DFT results

tetragonal As4 Ca1 La1 Mn4 in P4/mmm
functional: HSE06
elastic constant C44: -15.55 GPa
largest spin moment on one atom: 4.415 μB

tetragonal Ag1 Ca1 Ga3 in I4mm
functional: PET-OMat-S (machine-learned potential)
elastic constant C44: 23.70 GPa
Poisson's ratio (Hill average): 0.344
longitudinal speed of sound in a polycrystal: 3.676 km/s
transverse speed of sound in a polycrystal: 1.790 km/s
elastic Debye temperature: 218.0 K

tetragonal Eu1 La1 Ni2 O6 in P4/mmm
functional: MACE-MPA-0 (machine-learned potential)
elastic constant C44: 91.22 GPa
Poisson's ratio (Hill average): 0.262
longitudinal speed of sound in a polycrystal: 6.175 km/s
transverse speed of sound in a polycrystal: 3.507 km/s
elastic Debye temperature: 514.5 K

tetragonal Cd4 S1 Se1 Te2 in I-42m
functional: Stillinger-Weber (force field)
elastic constant C44: 30.55 GPa
Poisson's ratio (Hill average): 0.276
longitudinal speed of sound in a polycrystal: 3.813 km/s
transverse speed of sound in a polycrystal: 2.122 km/s
elastic Debye temperature: 226.6 K